Calculated properties

SevenNet-0 (machine-learned potential) run on ZnIr2Si (P4/mmm) finished: incompressibility = 286 GPa
GGA-PBEsol run on Zr4N2SbS (P-6m2) finished: incompressibility = 172 GPa
HSE06 hybrid DFT run on Al2Co (Cmcm) finished: incompressibility = 154 GPa
WC run on half-Heusler RuZrTe finished: incompressibility = 154 GPa
SevenNet-l3i5 (machine-learned potential) run on VTaMoRu (P4mm) finished: incompressibility = 259 GPa
PET-OMat-S (machine-learned potential) run on WV2C3 (Amm2) finished: incompressibility = 332 GPa
PET-OMat-S (machine-learned potential) run on ZnPdSr (P-6m2) finished: incompressibility = 47 GPa
GGA-PBEsol run on CuTi5 (Cmmm) finished: incompressibility = 116 GPa
PET-OMat-S (machine-learned potential) run on Fe2Cu2Te3S (C2) (remark: not the ground state) finished: incompressibility = 29 GPa
HSE06 hybrid DFT run on Sn2Au2Ni (P-6m2) finished: incompressibility = 109 GPa
SevenNet-0 (machine-learned potential) run on Zn3RuLa2 (R-3m) (remark: doubtful: it relaxed to a cell whose proportions differ from the given one's by over 8%) finished: incompressibility = 79 GPa
HSE06 hybrid DFT run on BaY2O4 (barium yttrium oxide) (Fd-3m) finished: incompressibility = 112 GPa